reaction Ru(cymene)(tmm)* → Ru(cyclo[C(CH(CH3)2)CHCHC(CH2)CHCH])(tmm)* + H* on Ru(0001) precovered with 5.0 O per nm², 1.59 nm² cell, cymene: p-cymene, tmm: trimethylenemethane / harmonic transition-state theory on RPBE//rev-vdW-DF2 (remark: any barrier to entering the layer is left out; may be too fast, as any rise to the separated fragments isn't counted) / base-10 logarithm of the reaction probability per incident gas molecule at 300 °C, if not blocked by the layer: -22.1
ZrSi2 (Cmcm), Cu migration by the vacancy mechanism, on Zr's site, paired with a vacancy of Zr, axes c < a < b / optB86b-vdW on r2SCAN geometries (remark: the same calculation in r2SCAN missed its lab check) / Q at fixed vacancy concentration: 3.24 eV
the reaction Ti(N(CH3)2)3(Cp)* → Ti(cyclo[CCHCHCHCH])(N(CH3)2)3* + H* on Si-terminated C54-TiSi2(111) precovered with 8.8 Si per nm², 1.82 nm² cell / harmonic transition-state theory on rev-vdW-DF2 (remark: this method missed its lab check on clean surfaces' barriers; the search may have missed a lower arrangement of the layer; the barrier may be too low, as DFT didn't follow the whole path; may be too fast, as any rise to the separated fragments isn't counted) / log10 k_fwd (s⁻¹) at 200 °C: 2.8 / log10 k_fwd (s⁻¹) at 300 °C: 4.5 / log10 k_fwd (s⁻¹) at 400 °C: 5.8 / log10 of the reaction probability per gas-surface collision at 300 °C: -3.9
beta-Ga2O3 (C2/m), Zn on Ga's site, tetrahedral Ga site, charge -1 / HSE06 (partly with r2SCAN force constants) + T-matrix (remark: not checked against measurements; the defect's scattering is probably a little low; a charged defect's resonance can depend on the cell's size) / lowest resonant phonon-scattering frequency, sharp or broad, from the scattering phase shifts: 6.1 THz
zincblende InP (#216), Ga on the P site (Ga_P), charge 0, spin 1, about C3v symmetry, nucleus: In with 4 P at 2.55 to 2.56 Å, 6.55 Å from the atom with the most spin, mean of 3 alike / r2SCAN on HSE06 geometries (remark: the ground state is unsure; the isotropic part lacks core polarization; in a test radical the isotropic part was over 25% off the all-electron value) / indium-115 isotropic HFC constant: 11.7 MHz / axial hyperfine parameter b for indium-115 (with A∥ = a + 2b): 2.19 MHz
amorphous InGaZnO_x (In/Ga/Zn molar ratio 1/2/1), O atom (neighbours Ga at 1.87 Å (which has 4 O), Zn at 1.92 Å (4 O), Zn at 1.97 Å (4 O), Zn at 2.06 Å (4 O)), defect-free, melt-quenched sample 7, broadened by 1 eV, energy scale aligned to the experimental peak of ZnO / LAK with a full core hole on r2SCAN geometries (remark: such values missed their lab check; a learned potential made the glass) / oxygen K-edge photoabsorption onset (defined by σ reaching 0.25 Mb): 532.96 eV / O K-edge XAS centroid (528–548 eV): 538.44 eV / O K-edge absorption peak energy (single peak): 536.2 eV
Zr-doped zinc-blende ZnO (2.08% of cation sites) with 2.08% compensating cation vacancies, no applied stress, one SQS realization with cell contents Zn46ZrO48 / DFT (r2SCAN) (remark: not checked against measurements) / unit-cell edge length a: 4.564 Å
zinc-blende GaAs (F-43m), Au on Ga's site, net spin 2 μB at charge 0 and 1 μB at charge -1 / DFT (r2SCAN) (remark: the spin is unsure; such energies were too low in their lab check) / Eem for electron capture at q = 0 (vertical, if radiative): 0.55 eV / vertical photoionisation energy for electron release from charge state -1: 0.72 eV / vertical PL energy, valence band hole captured by the defect at q = -1: 0.23 eV / E_abs for hole photoemission to the valence band from q = 0 (vertical): 0.41 eV
amorphous In-Ga-O with In:Ga = 1:2, Ga atom (bonded to 4 O; 2.59 Å from the defect) at interstitial H (charge -1; as a hydroxyl; nearest metals In at 2.5 Å, In at 2.5 Å, Ga at 2.5 Å, Ga at 2.6 Å and In at 2.6 Å) / DFT (r2SCAN) (remark: not checked against measurements; a learned potential made the glass; metals trap two of the electrons, and in HSE06 such forms are almost never as stable as charge +1; without the cell's charged background, about 0.2 eV higher per unit of positive charge; with the core hole its sign may differ) / initial-state contribution to the Ga 1s binding energy shift from the average over Ga atoms in the defect-free film: -0.08 eV / initial-state chemical shift of the Ga 1s XPS binding energy from the same atom's defect-free value: 0.32 eV
monoclinic HfO2 (P21/c), Te on O's site, charge -1, spin 1/2, on the O site with 3 Hf at a mean 2.08 Å, about C1 symmetry, nucleus: Hf with 7 O at 2.05 to 2.24 Å, 3.45 Å from the atom with the most spin / r2SCAN on HSE06 geometries / Voronoi atomic spin population ρ: 0.013 electrons
OH-functionalized silicon (111) with a single Si-OH bond at each outermost atom, etch step (*Si)3Si(OH) + HCl(g) → (*Si)2SiCl(OH) + *SiH (HCl breaking the Si-Si back bond), simulation box with 1.15 nm² in-plane area / RPBE//r2SCAN+rVV10 (remark: not checked against measurements; a proton is already shared or passed in the adsorbed state) / adsorption energy ΔE_ads of the unreacted species (more negative = more strongly bound): -0.03 eV
aqueous complex-formation reaction Ru(C2H4NO2)(H2O)4⁺ + C2H4NO2⁻ = Ru(C2H4NO2)2(H2O)2⁰ + 2 H2O, ligand, in any protonation state: glycinate / PBE0-D3(BJ)/SMD//B3LYP-D4 with no outer waters (remark: the same calculation in ωB97M-V/SMD missed its lab check; the method's mean absolute error on like measurements is 10.0 log units) / decadic logarithm of the complexation constant at 25 °C: 16.6
cubic La2O3 (#206), interstitial Cu atom (Cu_i), atoms exchanged with reservoirs of the pure elements / rev-vdW-DF2 with HSE06 band edges (remark: a lower state may be missing; not checked against measurements) / defect formation energy at mid-gap: 1.46 eV / stable charge state q at midgap EF: 1 e
(101) surface of α-cristobalite SiO2 with 4.9 Q³ silanols/nm², band of the O-H stretch of weakly hydrogen-bonded OH bonded to Si (the higher in wavenumber of 2 such; 2 modes per cell) at the reacting site before the step Zr-O-H* + HfCl4 → Zr-O-HfCl3* + HCl (earlier: ZrCl4 binds at O-H and loses Cl as HCl, then H2O replaces the grafted group's Cl with OH, releasing HCl (three times)), computational cell 1.6 nm² in area / r2SCAN+rVV10 / average length of the bonds undergoing the stretching vibration: 0.965 Å / bond-projected interatomic force constant in Cartesian coordinates: 48.7 eV/Å² / hydrogen-bonded H···O separation: 2.52 Å
ring-opening step cyclo[C(CH)CHCHCHCH]* -> CHCHCHCHCCH* on the Ir(100) surface / optB88-vdW//rev-vdW-DF2 (remark: not checked against measurements) / ΔE_rxn (species adsorbed separately): -0.37 eV
N vacancy near the interface of Si3N4 on polar Al0.25Ga0.75N surfaces, depth 3.9 Å into Al0.25Ga0.75N from interface 1 (metal-face Al0.25Ga0.75N(0001)/Si3N4 interface), bonded to 4 Ga / hybrid DFT (HSE06) (remark: one site in one model; this method missed its lab check; includes rebonding) / mass-weighted displacement ΔQ between charge states +3 and +1: 7.7 amu^½ Å
zircon-type HfSiO4, defect pair of an interstitial H atom and P on the Si site (H_i–P_Si), charge -1, spin 1/2, about C1 symmetry, nucleus: H with 1 P at 1.40 Å, part of the defect, 1.4 Å from the atom with the most spin / PBEsol on HSE06 geometries (remark: this charge is never the stable one) / isotropic hyperfine constant a of the ¹H nucleus: 84.7 MHz / ¹H anisotropic hyperfine constant b (A∥ = a + 2b): 6.60 MHz / Voronoi atomic spin population ρ: 0.081 electrons
monolayer GaSe on a polar monolayer of CuBiP2Se6, √3×√3 on 1×1 cells, rotated by 30°, the polar layer strained to fit, as the polar layer's dipole switches from away from GaSe to toward it / rev-vdW-DF2 (remark: not checked against measurements; sensitive to the choice of valence shells) / ΔE: -0.35 meV/Å²
interstitial Rh atom in borosilicate glass with a B:Si ratio of 4:15, lowest-energy site per supercell, averaged over supercells / DD-PBE0 on r2SCAN geometries (remark: not checked against measurements; the glass is a bond-switching model) / (2+/3+) level relative to the valence band maximum: 0.49 eV / (1+/2+) level relative to the valence band maximum: 2.99 eV / (0/1+) level relative to the valence band maximum: 6.71 eV / (1-/0) level relative to the valence band maximum: 7.70 eV
β-Si3N4(0001) with 6.0 NH2/nm² and 6.0 NH/nm², band of the C-C stretch of CH3 bonded to C (mixed with the rock of CH3 bonded to C; skeletal bend at C bonded to three C and N; the highest in wavenumber of 3 such; 4 modes per cell) at the reacting site after the step N-H* + Mo(NtBu)2(NMe2)2 → N-Mo(NtBu)2(NMe2)* + HNMe2, computational cell 1.5 nm² in area / rev-vdW-DF2 (remark: the product may have lower forms) / average length of the bonds undergoing the stretching vibration: 1.539 Å
amorphous InGaZnO_x (In/Ga/Zn molar ratio 2/1/2), O atom (bonded to 2 In and 1 Zn; 2.94 Å from the defect) at an O vacancy (charge +2; the missing O was bonded to 2 In and 1 Zn; nearest metals In at 2.2 Å, In at 2.3 Å, Zn at 2.5 Å, Zn at 2.9 Å and Ga at 3.5 Å) / HSE06 on r2SCAN geometries (remark: such values missed their lab check; a learned potential made the glass) / ¹⁷O quadrupolar coupling constant C_Q: 5.90 MHz
reaction Rh(EtCp)(cod)* + O* → Rh(EtCp)* + cyclo[CH(O)CH2CH2CHCHCH2CH2CH]* on Rh(100), cod: 1,5-cyclooctadiene / harmonic transition-state theory on optB88-vdW//rev-vdW-DF2 (remark: the same calculation in rev-vdW-DF2 missed its lab check on barriers; an adsorbed state has a lower form, perhaps behind a barrier; only an estimate, as no saddle converged) / log10 k_fwd (s⁻¹ per site, unit coverages) at 200 °C: -22.3 / log10 k_fwd (s⁻¹ per site, unit coverages) at 300 °C: -16.0 / log10 k_fwd (s⁻¹ per site, unit coverages) at 400 °C: -11.7
ordered Hf0.5Zr0.5O2 (#7), defect pair of Ti on the Hf site and F on the O site (Ti_Hf–F_O), ferroelectric orthorhombic phase with alternating (001) planes of Hf and Zr, q = +1, at the O site neighboring 2 Hf at 2.04–2.13 Å and 1 Zr at 2.17 Å / DFT (r2SCAN) (remark: such values missed their lab check) / initial-state O 1s core-level binding energy shift relative to the pristine crystal for an atom 3.1 Å from the defect center (higher value of 2 inequivalent site types at that distance): 0.49 eV / O 1s binding energy shift from the defect-free crystal in the initial-state approximation, for one atom 3.3 Å from the defect centre (lower value of 2 site types at this distance): 0.15 eV / oxygen 1s initial-state chemical shift in binding energy, referenced to the perfect lattice and averaged over the 2 atoms in the higher-valued of 2 distinct sets lying 3.3 Å from the centre of the defect: 0.21 eV / initial-state O 1s core-level binding energy shift relative to the pristine crystal for an atom 3.7 Å from the defect center: 0.19 eV / initial-state O 1s core-level binding energy shift relative to the pristine crystal for an atom 3.9 Å from the defect center: 0.14 eV / initial-state O 1s core-level binding energy shift relative to the pristine crystal for an atom 4.3 Å from the defect center: 0.23 eV
α-Al2O3(0001) (hydroxylated, bridging OH: 15.3 nm⁻²), band of the rock of CH3 bonded to Si (mixed with the bend of OH bonded to two Al; the highest in wavenumber of 3 such; 3 modes per cell) at the reacting site before the step O-SiMe3* + ZnEt2 → O-ZnEt* + SiMe3Et (earlier: SiMe3(NMe2) binds at O-H and loses NMe2 as HNMe2), computational cell 1.4 nm² in area / DFT (PBEsol) (remark: not checked against measurements) / IIR per cell (E ⊥ surface): 9.5 km/mol